Simulation summary

the reaction Zr(CH3O)(MeCp)* → Zr(MeCp)* + CH3O* on Si-terminated ZrSi2(021) (axes c < a < b) by rev-vdW-DF2 => Zr-O bond length in the transition state (breaking bond) 2.96 Å, ν_imag of the transition state (magnitude, slab frozen) 72 cm^-1, Bader charge on the adsorbate in the transition state (net) 0.19 e, ZPE difference between transition state and initial state -0.02 eV